DFT results

We ran HSE06 on a (112̄0)-oriented BeSrAsH surface (space group P3m1) (5.9 Å film) and found that its distance between the top and bottom atomic planes of the slab is 5.666 angstrom and its shortest interatomic distance is 1.418 angstrom. When a (111)-oriented MgBa₂H₆ surface (space group Fm3̄m) (13.8 Å film) is calculated with HSE06, the distance between the top and bottom atomic planes of the slab is 11.39 angstrom and the shortest interatomic distance is 1.912 angstrom.